DFT results

compound; symmetry; system; theory; result
SrGe2Cl6; C2/m, monoclinic; -; r2SCAN+rVV10; mean bond length between the Cl site and its 3 nearest neighbours 2.792 Å
Ga5In2P6Sb; R3m, rhombohedral; -; HSE; "calculated smallest direct gap 0.636 eV; hole effective mass (harmonic mean over directions) 0.208 mₑ"
V4CN3; Cmm2, orthorhombic; -; WC; average DOS within approximately ±0.2 eV of the Fermi level 0.584 states/eV per atom
AlGa2ZnCa; I-4m2, tetragonal; (001) biaxial strain, ε = -1.5%; GGA-PBEsol; average volume per atom 18 A^3/atom